compound  case  method  remark  result
Ni(CH₂CHCH₂)₂* → Ni(CH₂CHCH₂)(CH₂CHCH)* + H* on the Ni/Si-terminated NiSi(010) surface (lattice parameters b < a < c)  -  r2SCAN+rVV10//rev-vdW-DF2  the same calculation in rev-vdW-DF2 missed its lab check  activation energy from the adsorbed reactant 1.15 eV; transition-state energy referenced to the vapor-phase reactant -2.85 eV
loss of one H atom from adsorbed CH₂CH to the Co/Si-terminated CoSi₂(110) surface, leaving C₂H₂* and H*  -  RPBE//rev-vdW-DF2  -  activation energy from the adsorbed reactant 0.80 eV
the reaction Mo(CH2CHCH2)Cp(CO)2* → MoCp(CO)2* + CH2CHCH2* on Mo(321) precovered with 10.8 NH per nm²  1.67 nm² cell  RPBE//rev-vdW-DF2  an adsorbed state may be short-lived; it may split as it lands; only an estimate, as no saddle converged; the reactant is unbound in this method, so this means little  activation energy from the adsorbed reactant 2.27 eV
loss of one H atom from adsorbed CH₃C(N)NC to the Al/Ru-terminated RuAl(110) surface, leaving CH₂C(N)NC* and H*  -  rev-vdW-DF2  this method missed its lab check  activation energy from the adsorbed reactant 0.99 eV
dissociation of adsorbed CCHCH₂O into adsorbed CH₂CHC and O on Pt(111)  -  RPBE//rev-vdW-DF2  -  activation energy from the adsorbed reactant 1.17 eV
reaction Al(MeCp)Cl2* → AlCl2* + (MeCp)* on Al-terminated D023-ZrAl3(110)  -  RPBE//rev-vdW-DF2  -  activation energy from the adsorbed reactant 0.42 eV; transition-state energy referenced to the vapor-phase reactant -0.59 eV
the reaction Co(acac)2* → Co(CH3C(O)CHC(CH2)O)(acac)* + H* on Co/Si-terminated CoSi(100) precovered with 5.1 CH3 per nm²  1.56 nm² cell, acac: acetylacetonate  optB88-vdW//rev-vdW-DF2  the same calculation in rev-vdW-DF2 missed its lab check on clean surfaces' barriers  activation energy from the adsorbed reactant 0.88 eV
reaction Rh(C2H4)2(acac)* → Rh(C2H4)2* + acac* on Rh(211) precovered with 7.9 NH per nm²  1.78 nm² cell, acac: acetylacetonate  RPBE//rev-vdW-DF2  the reactant is unbound in this method, so this means little  activation energy from the adsorbed reactant 2.01 eV
reaction Ni(Me-amd)2* → Ni(Me-amd)* + Me-amd* on Al/Ni-terminated NiAl(110) precovered with 11.0 H per nm²  1.64 nm² cell, Me-amd: N,N'-dimethylacetamidinate  r2SCAN+rVV10//rev-vdW-DF2  the same calculation in rev-vdW-DF2 missed its lab check on clean surfaces' barriers; the barrier may be far too high, as the path may not begin at the reactant's lowest pose  activation energy from the adsorbed reactant 1.22 eV; transition-state energy referenced to the vapor-phase reactant -2.20 eV
oxygen loss from adsorbed HCHO (HCHO* → CH₂* + O*) on the Ir(111) slab carrying 1.9 preadsorbed C5H4Me groups per nm²  cell cross-section 1.61 nm^2  RPBE//rev-vdW-DF2  -  activation energy from the adsorbed reactant 1.09 eV
reaction Ru(hfac)2(CO)2* → Ru(CF3C(O)CC(CF3)O)(hfac)(CO)2* + H* on Ru(0001) precovered with 5.0 H per nm²  1.59 nm² cell, hfac: hexafluoroacetylacetonate  RPBE//rev-vdW-DF2  the search may have missed a lower arrangement of the layer; the reactant is unbound in this method, so this means little  activation energy from the adsorbed reactant 1.07 eV
CH₃CHCHC(CH₃)O(ads) → CH₃CCHC(CH₃)O(ads) + H(ads) on Al-terminated Ni₂Al₃(10-11)  -  optB88-vdW//rev-vdW-DF2  the same calculation in rev-vdW-DF2 missed its lab check  activation energy from the adsorbed reactant 1.56 eV; transition-state energy referenced to the vapor-phase reactant -1.72 eV